## gas-phase reaction CrCp2 + H2O → CrCp(OH) + CpH
ωB97M-V//PBE0-D3(BJ) results
remark: not checked against measurements; unsure, as CCSD(T) disagrees; a ground state's spin is unsure
heat of reaction at 298 K (ΔH, negative if exothermic): 92.2 kJ/mol
ΔG_rxn at 298 K and 1 bar: 76 kJ/mol
ΔG_rxn at 500 K and 1 bar: 65 kJ/mol
ΔG_rxn at 700 K and 1 bar: 54 kJ/mol